First-principles data

hydroxylated α-Al2O3(0001) termination with 15.3 μ-OH/nm², surface O atom (bonded to H and 2 Al, and to C of the adsorbate; donating 2 H bonds to O; level with the adsorbate-free surface's top heavy atom) beside intact adsorbed CH2, adsorbed at a surface density of 0.73 × 10¹⁴ per cm² by r2SCAN ΔSCF on r2SCAN+rVV10 geometries (remark: at best metastable, as a reacted form is lower) -> BE(O 1s) relative to E_vac of the surface prior to adsorption (single-line experimental calibration) 537.18 eV, O 1s BE shift from the substrate signal 2.94 eV, initial-state O 1s chemical shift referenced to the substrate signal 2.52 eV, final-state component of the O 1s CLS (referenced to the substrate line) 0.42 eV
hydroxylated monoclinic HfO2(-111), with 2.3 terminal OH and 2.3 bridging OH per nm², O atom (bonded to C and Si, and to Hf of the surface; one of 2 alike) of intact adsorbed Si(nPr)(OMe)3, coverage 0.76 per nm² by r2SCAN ΔSCF on r2SCAN+rVV10 geometries (remark: its lab check passed, but had no case like this) -> BE(O 1s) relative to E_vac of the surface prior to adsorption (single-line experimental calibration) 537.02 eV, O 1s BE shift from the substrate signal 1.82 eV, initial-state O 1s chemical shift referenced to the substrate signal 0.83 eV, final-state component of the O 1s CLS (referenced to the substrate line) 0.99 eV
(101) face of alpha-cristobalite SiO2 carrying 4.9 hydroxyls per square nanometre as single silanols, surface O atom (bonded to Si, and to Sn of the adsorbate; level with the adsorbate-free surface's top heavy atom) beside reacted Sn(iPr)(NMe2)3 (turned into C9H27N3Sn (with H2 from the slab, on O)), adsorbed at a surface density of 0.61 × 10¹⁴ per cm² by HSE06 ΔSCF on r2SCAN+rVV10 geometries (remark: its lab check passed, but had no case like this; other products may be lower) -> BE(O 1s) relative to E_vac of the surface prior to adsorption (single-line experimental calibration) 536.27 eV, O 1s BE shift from the substrate signal -1.68 eV
bare Cu(111), O atom (bonded to Mo) of intact adsorbed MoO2Cl2, coverage 1.14 per nm² by RPBE ΔSCF on r2SCAN+rVV10 geometries (remark: its lab check passed, but had no case like this; partly dissociated, with a bond stretched by over 18%; at best metastable, as a reacted form is lower) -> O 1s core-level binding energy relative to E_F (calibrated against one experimental peak) 529.86 eV
bare MgO(100), O atom (bonded to H and C, and to Mg of the surface; donating an H bond to O) of intact adsorbed EtOH, coverage 0.71 per nm² by r2SCAN ΔSCF on r2SCAN+rVV10 geometries -> BE(O 1s) relative to E_vac of the surface prior to adsorption (single-line experimental calibration) 537.32 eV, O 1s BE shift from the substrate signal 3.45 eV, initial-state O 1s chemical shift referenced to the substrate signal 2.53 eV, final-state component of the O 1s CLS (referenced to the substrate line) 0.92 eV
a-InGaZnO4 (6.9 OH/nm²), surface O atom (bonded to Zn and Ga, and to Al of the adsorbate; 0.6 Å below the adsorbate-free surface's top heavy atom) beside the adsorbed product of the step O-AlMe(OiPr)* + H2O → O-Al(OH)(OiPr)* + CH4 (earlier: AlMe2(OiPr) monomer binds at O-H and loses Me as CH4), adsorbed at a surface density of 0.86 × 10¹⁴ per cm² by r2SCAN ΔSCF on r2SCAN+rVV10 geometries (remark: its lab check passed, but had no case like this; one small patch, and a learned potential made the glass; the surface is metastable, as it has a lower form; the product may have lower forms) -> BE(O 1s) relative to E_vac of the surface prior to adsorption (single-line experimental calibration) 535.12 eV, O 1s BE shift from the substrate signal 0.58 eV, initial-state O 1s chemical shift referenced to the substrate signal -0.23 eV, final-state component of the O 1s CLS (referenced to the substrate line) 0.81 eV
monoclinic HfO2(010) sandwiched between TiN(001) electrodes, O atom (bonded to 1 Hf at 1.93 Å, 1 Ti at 2.00 Å and 1 La at 2.18 Å; bonded to the added La; 1.9 Å into the monoclinic HfO2(010) from the electrode's outer plane) at La on Hf's site (2.8 Å into the monoclinic HfO2(010) from the electrode's outer plane) in a stack by LAK ΔSCF on r2SCAN geometries (remark: atoms' shifts narrowly missed their lab check; one small model of the interface; the stack has a lower, rebuilt form; the oxide's binding energies are probably too high) -> O 1s core-level binding energy referenced to E_F and calibrated against one experimental peak 530.34 eV